At the PBEsol on HSE06 geometries level, Vac<sub>Hf</sub> in HfZrO<sub>4</sub> (HZO) (Pc, monoclinic) (polar orthorhombic phase, Hf and Zr in alternate (001) planes, charge -3, spin 1/2, about C1 symmetry, nucleus: Zr with 7 O at 2.03 to 2.31 Å, 4.14 Å from the atom with the most spin) (remark: this charge is never the stable one) shows a C<sub>Q</sub>(⁹¹Zr) of 24.3 MHz and a Voronoi spin population of the atom of 0.009 electrons.
According to r2SCAN-D4//ωB97X-D3(BJ), gaseous CoCp2 has an energy of the quartet relative to the doublet of 52.0 kJ/mol.
According to ωB97M-V//ωB97X-D3(BJ), gaseous Si(OtBu)3 (name: tris(tert-butoxo)silicon) has a proportion of Si 3p character in the extra electron's orbital in the optimised anion structure of 37 %, a proportion of Si 3s character in the extra electron's orbital in the optimised anion structure of 30 %, a proportion of O 2p character in the extra electron's orbital in the optimised anion structure of 21 %, a proportion of C 2p character in the extra electron's orbital in the optimised anion structure of 6 % and a r.m.s. radius of the attached electron's orbital in the geometry-optimised anion of 1.9 Å.
At the r²SCAN level, TaN (P-6m2) (WC-type structure, in biaxial tension in (10-10), equal strains in the plane, free along its normal) shows a volume strain ε<sub>V</sub> at 12% in-plane biaxial strain of 19.2 %, a volume strain ε<sub>V</sub> at 14% in-plane biaxial strain of 22.5 %, a volume strain ε<sub>V</sub> at 16% in-plane biaxial strain of 25.8 %, a volume strain ε<sub>V</sub> at 17% in-plane biaxial strain of 27.5 % and a volume strain ε<sub>V</sub> at 18% in-plane biaxial strain of 29.0 %.
At the r2SCAN+rVV10 level, Ga/Ta co-substituted rutile TiO<sub>2</sub> (3 Ga and 3 Ta per 8 f.u., each replacing one Ti) (one quasi-random cell, stress-free, space group Imm2) (remark: not checked against measurements) shows a largest O displacement magnitude u<sub>max</sub> from ideal positions of 0.04 Å.
According to RPBE//rev-vdW-DF2, SiH3SiH2 adsorbed on Si-terminated Mo3Si(110) (remark: the same calculation in rev-vdW-DF2 missed its lab check; an adsorbate has partly split) has an E<sub>form</sub> using SiH<sub>4</sub> gas and H<sub>2</sub> gas as references of -1.08 eV.
According to PBEsol ΔSCF on r2SCAN+rVV10 geometries, a C atom (in C9H24HfN3; bonded to 2 H, N and C; one of 3 alike) of the adsorbed product of the step N-H* + Hf(NEtMe)4 → N-Hf(NEtMe)3* + HNEtMe on NH<sub>2</sub>-terminated α-cristobalite SiO<sub>2</sub>(101) (4.9 NH<sub>2</sub>/nm²) (0.61 nm⁻² coverage) (remark: its lab check passed, but had no case like this; one of several forms of this termination; the surface is metastable, as it has a lower form; the product may have lower forms) has an E<sub>B</sub>(C 1s) (adsorbate-free surface E<sub>vac</sub> = 0, calibrated to one experimental line) of 289.85 eV.
According to CCSD(T)//ωB97X-D3(BJ), the gas-phase dissociative ionization e⁻ + GeH2(thf) → GeH(thf) + H⁺ + 2 e⁻ (thf: tetrahydrofuran) (remark: not checked against measurements) has a thermochemical threshold at 0 K of 16.63 eV.
According to PBE0-D3(BJ)//ωB97X-D3(BJ), gaseous Si(SiH3)F3 (name: trifluoro(silyl)silane) has a VIE of 11.64 eV and an adiabatic ionisation potential (AIP) of 10.43 eV.
At the r2SCAN-D4 on a saddle from the learned potential OrbMol-v2 level, the abstraction reaction YCl<sub>3</sub> + SiH<sub>3</sub> → YCl<sub>2</sub> + SiH<sub>3</sub>Cl in the gas phase (remark: not checked against measurements; DFT didn't confirm this saddle) shows a saddle-point electronic energy relative to the reactant asymptote on the doublet potential energy surface of -7.3 kJ/mol.
According to harmonic transition-state theory on RPBE//rev-vdW-DF2, the reaction cyclo[CH2CH2CH2CH2CH2CH]* → cyclo[CH2CH2CH2CH2CHCH]* + H* on N/Ti-terminated TiN(100) has a lg(k<sub>fwd</sub>/s⁻¹) at 200 °C of 1.2, a lg(k<sub>fwd</sub>/s⁻¹) at 300 °C of 3.4, a lg(k<sub>fwd</sub>/s⁻¹) at 400 °C of 4.9 and a log10 k<sub>b</sub> (s⁻¹ per site, unit coverages) at 300 °C of 7.6.
At the HSE06 on r2SCAN geometries level, a Zn atom (bonded to 4 O; 3.39 Å from the defect) at an O vacancy (charge 0; the missing O was bonded to 4 In; nearest metals In at 2.0 Å, In at 2.0 Å, In at 2.5 Å, In at 3.0 Å and Zn at 3.4 Å) in amorphous InGaZnO_x (In/Ga/Zn molar ratio 10/1/1) (remark: such values missed their lab check; a learned potential made the glass; it may ionize in a larger cell; the sign means little, as η is near 1) shows a QCC C_Q for Zn-67 of 14.6 MHz.